Within DFT (r2SCAN), tetragonal RhZn₃ (I4/mmm, tetragonal) is found to have an imaginary part of the dielectric constant due to interband transitions at 0.5 eV of 58, an imaginary part of the dielectric constant due to interband transitions at 0.75 eV of 32, an imaginary part of the dielectric constant due to interband transitions at 1 eV of 34, an imaginary part of the dielectric constant due to interband transitions at 1.25 eV of 21, an imaginary part of the dielectric constant due to interband transitions at 1.5 eV of 17 and an imaginary part of the dielectric constant due to interband transitions at 2 eV of 14.
Within DFT (r2SCAN), Pd5Pt4Si4 (I4/m) is found to have an imaginary part of the dielectric constant due to interband transitions at 3 eV of 11 and an imaginary part of the dielectric constant due to interband transitions at 5 eV of 7.4.
Within DFT (r2SCAN), tetragonal Mo₂Co (I4/mcm, tetragonal) is found to have an imaginary part of the dielectric constant due to interband transitions at 3 eV of 29 and an imaginary part of the dielectric constant due to interband transitions at 5 eV of 12.
Within DFT (r2SCAN), orthorhombic Mg₈Pt₂Cu (Immm, orthorhombic) is found to have an imaginary part of the dielectric constant due to interband transitions at 3 eV of 9.3 and an imaginary part of the dielectric constant due to interband transitions at 5 eV of 2.7.
Within DFT (r2SCAN), tetragonal Ti₂CrGa (P4/mmm, tetragonal) is found to have an imaginary part of the dielectric constant due to interband transitions at 3 eV of 24 and an imaginary part of the dielectric constant due to interband transitions at 5 eV of 9.3.
Sr2Ag3Au (Cm) was studied in DFT (r2SCAN), where its imaginary part of the dielectric constant due to interband transitions at 0.5 eV equals 57, its imaginary part of the dielectric constant due to interband transitions at 0.75 eV equals 31, its imaginary part of the dielectric constant due to interband transitions at 1 eV equals 18, its imaginary part of the dielectric constant due to interband transitions at 1.25 eV equals 15, its imaginary part of the dielectric constant due to interband transitions at 1.5 eV equals 17 and its imaginary part of the dielectric constant due to interband transitions at 2 eV equals 16.
Within DFT (r2SCAN), orthorhombic Mg₂Pd₃Sn (Cmmm, orthorhombic) is found to have an imaginary part of the dielectric constant due to interband transitions at 3 eV of 8.3 and an imaginary part of the dielectric constant due to interband transitions at 5 eV of 6.1.
Within r²SCAN+rVV10, orthorhombic GaSnSe₃ (Cmc2₁, orthorhombic) is found to have an imaginary part of the dielectric constant due to interband transitions at 0.5 eV of 2.7, an imaginary part of the dielectric constant due to interband transitions at 0.75 eV of 4.4, an imaginary part of the dielectric constant due to interband transitions at 1 eV of 3.9, an imaginary part of the dielectric constant due to interband transitions at 1.25 eV of 0.45, an imaginary part of the dielectric constant due to interband transitions at 1.5 eV of 0.41 and an imaginary part of the dielectric constant due to interband transitions at 2 eV of 5.9.